First-principles data

clean TiN(100), surface Ti atom (bonded to 5 N, and to O of the adsorbate; 0.1 Å below the adsorbate-free surface's top heavy atom; one of 4 alike) beside intact adsorbed Hf(OMe)4, surface concentration Γ = 0.86 nm⁻²
functional: RPBE ΔSCF on r2SCAN+rVV10 geometries
remark: its lab check passed, but had no case like this; its calibration, in a metal, may not carry over
core-level Ti 2p3/2 binding energy (from the Fermi level, calibrated to one measured line): 454.81 eV